Computed values

## N6 Ta5 in P63/mcm, V_Ta–F complex, most stable of the nonequivalent Ta vacancy sites, F with 2 Ta and 4 N neighbors
r²SCAN+rVV10 on rescaled r²SCAN geometries results
remark: not checked against measurements; the real crystal is probably full of vacancies, unlike this ideal one; includes the vacancy's move to another kind of site; a site further from the vacancy may bind it more
E_b of interstitial F to the vacancy (no ZPE, E_b > 0 for attraction): 0.01 eV
trapping energy of interstitial fluorine at the vacancy (positive if trapping is favourable, including r2SCAN zero-point energy): 0.00 eV